Simulation summary

Hf2TiAgN [P4/mmm] was studied in DFT (r2SCAN), where its E_f equals -0.82 eV per atom. LaPdSbO6 [P-31c] was studied in DFT (r2SCAN), where its electron effective mass mn* (density of states) equals 9.1 m₀, its NC (300 K) equals 6.9e+20 cm⁻³, its CB1–CB2 separation equals 0.00 eV, its effective mass of holes equals 5.4 m₀, its valence band DOS mass equals 16 m₀ and its Nv at room temperature equals 1.6e+21 cm⁻³. Within DFT (r2SCAN), Rh2CuAl8 [C2/m] is found to have an interband imaginary permittivity ε″ at 3 eV of 21 and an interband imaginary permittivity ε″ at 5 eV of 8.7. Bi3S4 [R-3m] was studied in r2SCAN+rVV10, where its theoretical E_gap equals 0.00 eV.